First-principles data

compound	space group	case	method	remark	me* [m0]
InGa4AsSb4	Imm2	-	r²SCAN	-	0.02
Pb2Sn2MgCdSe6	C2	-	r²SCAN	-	0.27
Ca3MgS3O	Amm2	-	mTASK	-	0.53
HfZrS2Se2	C2/m	two-dimensional (2D) nanosheet, 1 layer	optB88-vdW	-	0.46
Al3InGa6P10	P1	-	HSE	doubtful	0.36
Sr4Zn4Bi3AsF4	I4mm	-	r²SCAN	doubtful: the gap is so narrow that the bands may be inverted	0.17
MoInO4	Cmmm	-	PBEsol+U+SOC	-	1.23
half-Heusler TiRhSb	-	-	r²SCAN	-	0.65
KCuC2	P4/mmm	-	GGA-PBEsol	-	0.53
Cs2MgSn	Cmcm	-	r²SCAN	-	0.51
Cu2HgSiSSe3	Cm	-	r²SCAN+D3(BJ)+SOC	-	0.09
MgAsTe2Br	C2/m	-	r²SCAN	-	0.28
CsBeBr3	Cmc21	-	TM	-	0.37
L-LiTa3O8	-	-	vdW-DF-cx	-	1.78
Ga2TeSe	Pnma	two-dimensional (2D) nanosheet, 1 layer	r²SCAN+D3(BJ)	-	0.20
MgBiS2Br	C2/m	-	r²SCAN	-	0.44
SrInBF6	P1	sheet, 1 layer	vdW-DF	-	0.72
Sn4GeS4Se6	Cm	two-dimensional (2D) nanosheet, 2 layers	r²SCAN+D3(BJ)	-	0.37
Sc2Se2Te	Immm	-	GGA-PBEsol	-	0.41
AgAu3In4O8	R-3m	-	HSE	-	0.46
NbV3O10	P1	-	r²SCAN	doubtful	2.07
Y4N2STeSe	Cm	-	AK13	doubtful	1.22
AgTaN2	I-42d	-	GGA-PBEsol	-	0.40
nickel pyrovanadate	C2/c	-	r²SCAN	not the ground state	2.13